Calculated properties

compound  space group  case  functional  result
Co2AlSi2  P-3m1  As incorporated on the Co sublattice, dopant: As, 8.33%  PBEsol+DMFT  maximum long-time d-shell magnetic moment in the paramagnetic phase 0.081 μB; instantaneous d-shell moment (maximum over sites) 1.299 μB
Co4Pt2Cu(11-20) surface  R-3m  t_film = 3.9 Å  PBEsol+DMFT  maximum long-time d-shell magnetic moment in the paramagnetic phase 1.620 μB; instantaneous d-shell moment (maximum over sites) 1.884 μB; ratio of the quasiparticle effective mass to the band mass 4.120
Y4CoAg  C2/c  -  PBEsol+DMFT  maximum long-time d-shell magnetic moment in the paramagnetic phase 0.095 μB; instantaneous d-shell moment (maximum over sites) 1.419 μB; ratio of the quasiparticle effective mass to the band mass 1.044
La3V2N6  I4/mmm  (101) surface, 7.6 Å film  PBEsol+DMFT  maximum long-time d-shell magnetic moment in the paramagnetic phase 0.242 μB; instantaneous d-shell moment (maximum over sites) 1.615 μB; ratio of the quasiparticle effective mass to the band mass 1.204
Ti4AlN3  P63/mmc  Cr incorporated on the Al sublattice, dopant: Cr, 25%  PBEsol+DMFT  maximum long-time d-shell magnetic moment in the paramagnetic phase 3.982 μB; instantaneous d-shell moment (maximum over sites) 4.152 μB
Mg3CrPt12  P4/mmm  Co incorporated on the Pt sublattice (site 3 of 5), 1 in every 24 substituted  PBEsol+DMFT  maximum long-time d-shell magnetic moment in the paramagnetic phase 3.491 μB; instantaneous d-shell moment (maximum over sites) 3.741 μB
Mn2GeS4  Fd-3m  -  PBEsol+DMFT  maximum long-time d-shell magnetic moment in the paramagnetic phase 4.484 μB; instantaneous d-shell moment (maximum over sites) 4.531 μB
Ga2MnWO8  Cmmm  neutral interstitial O, 24 atoms/cell  PBEsol+DMFT  maximum long-time d-shell magnetic moment in the paramagnetic phase 2.955 μB; instantaneous d-shell moment (maximum over sites) 3.155 μB
Zr4NiSn  P4/mcc  neutral Ni-site vacancy, 24 atoms/cell  PBEsol+DMFT  maximum long-time d-shell magnetic moment in the paramagnetic phase 0.057 μB; instantaneous d-shell moment (maximum over sites) 1.058 μB
ZrRuFeSn  F-43m  neutral Fe antisite on the Sn site, 32 atoms/cell  PBEsol+DMFT  maximum long-time d-shell magnetic moment in the paramagnetic phase 2.864 μB; instantaneous d-shell moment (maximum over sites) 3.024 μB
Fe7Co5Ni2  P4/mmm  Pt incorporated on the Fe sublattice (site 4 of 4), dopant: Pt, 14.3%  PBEsol+DMFT  maximum long-time d-shell magnetic moment in the paramagnetic phase 2.496 μB; instantaneous d-shell moment (maximum over sites) 2.725 μB
FePd4  I4/m  (110) surface, 4.3 Å film  PBEsol+DMFT  maximum long-time d-shell magnetic moment in the paramagnetic phase 3.079 μB; instantaneous d-shell moment (maximum over sites) 3.166 μB
ZrNbCo4  F-43m  W incorporated on the Zr sublattice, 1 in every 4 substituted  PBEsol+DMFT  maximum long-time d-shell magnetic moment in the paramagnetic phase 0.392 μB; instantaneous d-shell moment (maximum over sites) 1.764 μB
Ti2In5  P4/mbm  -  PBEsol+DMFT  maximum long-time d-shell magnetic moment in the paramagnetic phase 0.419 μB; instantaneous d-shell moment (maximum over sites) 1.705 μB
YPd2Si  P63/mmc  -  PBEsol+DMFT  maximum long-time d-shell magnetic moment in the paramagnetic phase 0.000 μB; instantaneous d-shell moment (maximum over sites) 0.756 μB; ratio of the quasiparticle effective mass to the band mass 1.010
Cr5Al(010) surface  Cmmm  t_film = 12.1 Å  PBEsol+DMFT  maximum long-time d-shell magnetic moment in the paramagnetic phase 2.869 μB; instantaneous d-shell moment (maximum over sites) 3.346 μB